{"compound": "HfTi3C3N", "space_group": "R3m", "system": "-1.5% biaxial strain in the (0001) plane", "method": "DFT-PBEsol", "a [angstrom]": 3.044, "length of lattice vector c [angstrom]": 30.26, "density [g cm⁻³]": 7.636, "mean nearest-neighbor separation [angstrom]": 2.144, "minimum distance from Hf to its nearest neighbors [angstrom]": 2.195, "longest Hf–neighbour distance in the first coordination sphere [angstrom]": 2.225}
{"compound": "Ga3Nb3N8", "space_group": "Pm", "system": "-2% biaxial strain in the (100) plane", "method": "DFT-PBE", "average volume per atom [Å3/atom]": 14.0}
{"compound": "MnFe2", "space_group": "Fmmm", "method": "PET-OMat-S (machine-learned potential)", "G_VRH [GPa]": 78.52, "E_VRH [GPa]": 204.0, "ν_H": 0.299, "longitudinal acoustic velocity (polycrystalline average) [km s⁻¹]": 5.772, "transverse sound velocity v_t of the polycrystalline aggregate [km s⁻¹]": 3.092, "θ_D^el [K]": 459.1}
{"compound": "Ba3Sn2", "space_group": "P43212", "system": "+0.5% uniaxial strain along [001]", "method": "DFT (r2SCAN)", "average volume per atom [Å3/atom]": 40.2}